DFT results

r2SCAN (VASP) run on CSi (space group F-43m), interstitial helium at an intrinsic stacking fault on the (111) plane, charge state 0 finished: Bader charge on He at the most stable fault site = -0.1 e, minimum He–Si separation for the most stable site within the fault = 2.012 Å, Bader charge of He far from the fault = -0.1 e, distance from He to its nearest Si neighbor in the bulk-like region far from the fault = 1.943 Å, V_rel (far from the fault) = 3.8 Å^3